First-principles data

monoclinic HfO2 [P2_1/c, No. 14], molybdenum in an interstitial position, charge -1, spin 1/2, about C1 symmetry, nucleus: Hf with 7 O at 2.03 to 2.26 Å, 3.59 Å from the atom with the most spin
functional: PBEsol on HSE06 geometries
remark: hardly checked against measurements for such a metal; the isotropic part lacks core polarization
isotropic component of the ¹⁷⁷Hf hyperfine tensor: 10.6 MHz
axial hyperfine constant b of hafnium-177 with A∥ = a + 2b: 0.72 MHz